Calculated properties

Q: What does r²SCAN+rVV10 give for La4GeSe2S in Imma?
A: The magnitude of e²qQ/h at the S site is 1.44 MHz and the highest zero-field quadrupole resonance frequency of the S nuclei is 0.761 MHz.

Task: estimate the r2SCAN result for LaMg4Ni2 in Cmmm.
Answer: magnitude of e²qQ/h at the Ni site 4.68 MHz and highest zero-field quadrupole resonance frequency of the Ni nuclei 2.38 MHz